crystal, space group, system, method, remark, total magnesium spin population [electrons], total oxygen spin population [electrons], total scandium spin population [electrons]
MgO, Fm-3m, "Sc on Mg's site next to a vacancy of Mg, charge +1, spin 1, about C2v symmetry", r²SCAN on HSE06 geometries, "HSE06, which gave the structure, may spread the hole too far", -0.04, 2.04, 0.00